First-principles data

Crystal  Space group  Case  Theory  Remark  Result
Ca2TiO4  Fddd  neutral O vacancy, 28-atom cell, from the pure elements  LDA  doubtful: it includes the strain energy of another functional's geometry  formation energy 6.4 eV
Ga3AlP3As  Pmm2, No. 25  -  mTASK  -  computed largest gap near EF 2.494 eV; computed energy of the lowest unoccupied state relative to the highest occupied state 2.494 eV
Ba2PoMnO6  Fm-3m, No. 225  (110) surface plane, 5.8 Å thin film  r2SCAN+rVV10  not the ground state  ionization energy 4.8 eV
Sr2CaBN3  P4/mmm, No. 123  -  HSE06  -  computed direct gap Eg,dir 1.754 eV
half-Heusler ZrPdGe  F-43m  (110) surface, 6.5 Å film  r2SCAN  -  electron work function 4.1 eV
Au6CuInSn8  P-3m1, No. 164  Al-on-Sn substitution (site 2 of 4), 1-in-24 replacement  MACE-MPA-0 (machine-learned potential)  -  energy of substitution -0.1 eV
Ga5AlN3As3  P31m, No. 157  -  r2SCAN  -  cell length a 6.183 Å; lattice parameter c 5.995 Å; density ρ 5.375 g cm⁻³; mean nearest-neighbour distance 2.093 Å; mean Ga NN distance 2.042 Å
Sc2PBi  R3m  (11-20) surface, 7.4 Å film  HSE06  doubtful: it includes the strain energy of another functional's geometry  surface formation energy 1.1 J/m²
Ti4WGe3  I4/mcm, No. 140  (101) surface plane, 4.5 Å thin film  r2SCAN  -  surface formation energy 1.9 J/m²
CuBiMo2O8  P1  neutral Bi interstitial, 36-atom cell, from the pure elements  WC  doubtful: it includes the strain energy of another functional's geometry  formation energy 2.0 eV
Sc4InC2S  P-6m2, No. 187  (11-20) surface plane, 5.0 Å thin film  LDA  -  density of states N(E) averaged over approximately EF ± 0.2 eV 0.487 states/eV per atom
MgNi2Ga  P4/mmm, No. 123  (110) surface plane, 8.3 Å thin film  r2SCAN  -  computed energy band gap 0.0 eV
SrLaRh5As2  P4/mmm, No. 123  -  WC  -  density of states N(E) averaged over approximately EF ± 0.4 eV 0.511 states/eV per atom
ZrCuGeAs  P4/nmm, No. 129  Si-on-Ge substitution, doped with 25% silicon  PBEsol  -  density of states N(E) averaged over approximately EF ± 0.4 eV 0.224 states/eV per atom
BaAgCuSe2  Cmme, No. 67  -  BEEF-vdW  -  formation enthalpy -0.9 eV/atom
Cd4Hg2Se5Te  P3m1, No. 156  Al-on-Hg substitution (site 2 of 2), 1-in-6 replacement  r2SCAN  -  energy of substitution -1.1 eV